MgFePt6 [P4/mmm] was studied in DFT-r2SCAN, where its bulk modulus K equals 225 GPa.